DFT results

Crystal, Symmetry, System, Method, Ionization energy [eV]
AsS2, #4, "(11-1) slab, S-terminated, with AsS beneath, from the bulk band edges", HSE06, 5.98